According to r2SCAN+rVV10, the reaction Al(CH3)2* + F* + CH4(g) → Al(CH3)3* + HF(g) at a top Al atom (originally bonded to 5 F) on amorphous AlF3 model (cell area 1.39 nm²) (remark: not checked against measurements; a state may be metastable; one site of one small amorphous model) has a reaction energy of the ligand's uptake of 3.01 eV.
At the HSE level, Sn on Li's site in ferroelectric LiTaO3 (R3c) (with the pure elements as reservoirs) (remark: not checked against measurements) shows a formation energy with Fermi level in mid gap of 1.19 eV, a most stable charge with Fermi level in mid gap of 3 e, a formation energy with Fermi level at valence band top (charge +3) of -7.04 eV and a formation energy with Fermi level at valence band top (charge +1) of 1.11 eV.